{"compound": "C14H24N2NiO15P4", "space_group": "C2/c", "system": "-2% biaxial strain in the (001) plane", "method": "r2SCAN+rVV10", "longest N bond length in the first coordination shell [Å]": 1.346}
{"compound": "rhombohedral ZnSrC₂O₆", "space_group": "R-3, #148", "method": "HSE06", "lattice constant a [Å]": 4.910, "length of lattice vector c [Å]": 16.80, "ρ [g/cm3]": 3.877, "mean nearest-neighbour (NN) spacing [Å]": 1.489}